{"compound": "bare α-Al2O3(0001)", "system": "ordered monolayer of the thiol C12H26S (R-SH → RS* + H*, R = dodecyl, H* on a surface anion), 3.41 molecules per nm², 2 per cell", "method": "rev-vdW-DF2", "number of gauche defects in the tails [per cell]": 0, "average number of bonds to the surface [per molecule]": 1, "mean S_ads–Al_surf bond length [Å]": 2.21}
{"compound": "adsorbate-free W(110) surface", "system": "ordered monolayer of the sulfonic acid C8H18O3S (R-SO3H → RSO3* + ½ H2, R = octyl), molecules packed at 4.72 per nm², 1 to a cell", "method": "rev-vdW-DF2", "number of gauche defects in the tails [per cell]": 0, "average number of bonds to the surface [per molecule]": 3, "mean O_ads–W_surf bond length [Å]": 2.24}
{"compound": "adsorbate-free Cu(100) surface", "system": "ordered monolayer of the sulfonic acid C12H26O3S (R-SO3H → RSO3* + ½ H2, R = dodecyl), molecules packed at 4.51 per nm², 2 to a cell", "method": "rev-vdW-DF2", "number of gauche defects in the tails [per cell]": 0, "average number of bonds to the surface [per molecule]": 3, "mean O_ads–Cu_surf bond length [Å]": 2.11}
{"compound": "ZrO2(-111) (monoclinic, clean surface)", "system": "ordered monolayer of the phosphonic acid C18H39O3P (R-PO(OH)2 → RPO3H* + H*, R = octadecyl, H* on a surface anion), molecules packed at 2.25 per nm², 1 to a cell", "method": "rev-vdW-DF2", "remark": "protons moved, so the layer isn't quite the equation's product", "number of gauche defects in the tails [per cell]": 0, "average number of bonds to the surface [per molecule]": 3, "mean O_ads–Zr_surf bond length [Å]": 2.18}